{"compound": "Ge dangling bond (backed by two O and one Ge) with P in place of the Ge near the interface of GeO2 on Ge(001) (model 2)", "system": "z = 1.2 Å into amorphous GeO2, with z = 0 at interface 1", "method": "DFT (r2SCAN)", "remark": "one site in one model; a metastable level in HSE06; the defect moves or rebonds away from this site; its depth differs with its charge; the same calculation in HSE06 missed its lab check", "E_t − E_v (+2/+1), Ge [eV]": 0.11}
{"compound": "V_Ge near the Al2O3/Ge(001) interface", "system": "0.6 Å into the Ge from interface 1, the upper (001) face of Ge against Al2O3, at a site bonded to 2 Ge + 2 O", "method": "DFT (r2SCAN)", "remark": "one site in one model; a metastable level in HSE06; the defect moves or rebonds away from this site; its rebonding leaves an atom further out short of a bond; not converged with the cell's size; the same calculation in HSE06 missed its lab check", "E_t − E_v (-3/-4), Ge [eV]": 0.12}
{"compound": "V_Ge near the HfO2/Ge(001) interface", "system": "1.8 Å into the germanium beneath its HfO2-covered top (001) surface (interface 1), position bonded to 4 Ge", "method": "hybrid DFT (HSE06)", "remark": "one site in one model; the defect moves or rebonds away from this site; includes a wider rearrangement of the stack; this method missed its lab check", "E_t − E_v (+3/+2), Ge [eV]": 0.03, "(+3/+2) charge transition level below the CBM of Ge [eV]": 0.63, "(+3/+2) charge transition level above the VBM of amorphous HfO2 [eV]": 1.90, "depth of the (+3/+2) defect level below the conduction band edge of amorphous HfO2 [eV]": 3.65}